crystal; symmetry; system; theory; remark; result
Pt6SiGe3; C2/m; uniaxially strained by +1.6% along [100]; PET-OMAD-S (machine-learned potential); without LO-TO splitting; highest Γ-point phonon frequency 291 cm⁻¹
CuAl; Pmmm; in the unit cell of PtAl; HSE06; doubtful; Fermi velocity averaged over the Fermi surface 9.370 10⁵ m/s
CsZnSbBr6; P312; -; r2SCAN; -; maximum zone-centre vibrational frequency of the computational cell 189.2 cm⁻¹
MnCu8; I4/mmm; in the unit cell of MnPt8; LDA; -; "DOS within ~0.2 eV of EF 0.441 states/eV per atom; spin polarisation of the electronic states near the Fermi level -25.94 %; maximum site-projected spin moment 4.122 μ_B"
SrCaMgAsSb; Cmc21; -; r2SCAN; -; volume 30 Å³ per atom
NbBSe; R-3m; uniaxially strained by +0.75% along [1-100]; r2SCAN+D3(BJ); -; "DOS within ~0.2 eV of EF 0.203 states/eV per atom; E(ε) − E(0) 0.723 meV atom⁻¹; axial stress under uniaxial loading (tensile positive) 1.989 GPa"
NS; P2_1/c; P = 3 GPa; rVV10; doubtful: a label or description may not fit the structure that was computed; lowest optical phonon frequency at Γ (imaginary shown as negative) 115.8 cm⁻¹
ScKTe2; P-421m; -; AM05; -; calculated direct band gap 0.820 eV
RbLi2P; R-3m; -; PBEsol+D3(BJ); -; harmonic mean of the directional hole effective masses 0.414 m₀
GaAl4Sb5; I-4; -; r2SCAN; -; "lowest optical phonon frequency at Γ (imaginary shown as negative) 79.44 cm⁻¹; mean κ_lat (T = 300 K) 40.06 W/m·K; κL perpendicular to c at room temperature 39.86 W/m·K; lattice thermal conductivity in the c direction at room temperature 40.46 W/m·K; directionally averaged lattice thermal conductivity at room temperature without isotope scattering 40.98 W/m·K"
ZnCd3Te3S; Cm; -; AM05; -; calculated Eg 0.7 eV
Zn2SiGePAs3; P1; -; PET-OMat-S (machine-learned potential); without LO-TO splitting; highest Γ-point phonon frequency 423 cm⁻¹